1. WNiRh2 in I4/mmm: DFT (r2SCAN) real permittivity ε′ at 633 nm 7.3, imaginary part of the dielectric constant at a wavelength of 633 nm 35
2. TaPd5 in Cmmm: DFT (r2SCAN) real permittivity ε′ at 633 nm 5.0, imaginary part of the dielectric constant at a wavelength of 633 nm 37
3. L21 Pd2ZrSn: DFT (r2SCAN) real permittivity ε′ at 633 nm 6.2, imaginary part of the dielectric constant at a wavelength of 633 nm 15
4. Ni6IrZn in P4/mmm: DFT (r2SCAN) real permittivity ε′ at 633 nm -14, imaginary part of the dielectric constant at a wavelength of 633 nm 26
5. NdRuSi3 in I4mm: DFT (r2SCAN) real permittivity ε′ at 633 nm 2.1, imaginary part of the dielectric constant at a wavelength of 633 nm 25
6. SrMg2ZnIn4 in R-3m: DFT (r2SCAN) real permittivity ε′ at 633 nm -20, imaginary part of the dielectric constant at a wavelength of 633 nm 25
7. Ba3ScTi2O9 in P-3m1: DFT (r2SCAN) real permittivity ε′ at 633 nm 4.5, imaginary part of the dielectric constant at a wavelength of 633 nm 0.08
8. ordered SrMg0.5Zn1.5Ag2 in P-4m2: DFT (r2SCAN) real permittivity ε′ at 633 nm -17, imaginary part of the dielectric constant at a wavelength of 633 nm 9.3
9. Ba2AgS2I2 in I4/mmm: r2SCAN+rVV10 real permittivity ε′ at 633 nm 2.0, imaginary part of the dielectric constant at a wavelength of 633 nm 2.4
10. ordered SrMg0.5Zn1.5 in Fmmm: DFT (r2SCAN) real permittivity ε′ at 633 nm -9.6, imaginary part of the dielectric constant at a wavelength of 633 nm 6.0
11. Ti2Nb6Pt in C2/m: DFT (r2SCAN) real permittivity ε′ at 633 nm -9.5, imaginary part of the dielectric constant at a wavelength of 633 nm 31
12. MoPd3Cu2 in P4/mmm: DFT (r2SCAN) real permittivity ε′ at 633 nm -4.6, imaginary part of the dielectric constant at a wavelength of 633 nm 26
13. ScRhCu2 in I4/mmm: DFT (r2SCAN) real permittivity ε′ at 633 nm 6.2, imaginary part of the dielectric constant at a wavelength of 633 nm 22
14. Cu6Zn8Ga in R-3: DFT (r2SCAN) real permittivity ε′ at 633 nm -12, imaginary part of the dielectric constant at a wavelength of 633 nm 15
15. Y2Mg2Ge3 in C2/m: DFT (r2SCAN) real permittivity ε′ at 633 nm 5.5, imaginary part of the dielectric constant at a wavelength of 633 nm 18
16. La4RhGa12 in Im-3m: DFT (r2SCAN) real permittivity ε′ at 633 nm -5.3, imaginary part of the dielectric constant at a wavelength of 633 nm 31